Within r2SCAN, the (100) surface plane of Fe₄B (P4̄2₁c) is found to have a work function φ of 4.43 eV.

Within HSE06, as a correction to r²SCAN+rVV10, the (001) surface of RbKLiAlAs2 (C2/m) is found to have a HSE06 ionization potential of 1.96 eV and a HSE06 electron affinity of the most stable surface of -0.58 eV.

Ga15BiAs16 (I-43m) was studied in r2SCAN, where its theoretical density equals 5.41 g/cm^3 and its cohesive energy of the solid equals 3.21 eV atom⁻¹.

Within HSE06, AgZn14Hf13O42 (P1) is found to have a theoretical density of 8.24 g/cm^3.

Within r²SCAN+rVV10, HgSrTe₂ (I4/mcm) is found to have a total magnetic moment per atom of 0.00 Bohr magnetons per atom.

Within r2SCAN, the (10-12) surface of Ca6MnN5 (P63/mcm) is found to have an ionization potential (IP) of 2.13 eV.

Within r2SCAN, the (107) surface plane of Mn₂V₂Ti (I4/mmm) is found to have a work function φ of 4.20 eV.

Within r²SCAN+rVV10, RuCo₂O₆ (R3̄) is found to have an interlayer slip barrier per unit area of 1.93 meV/Å^2.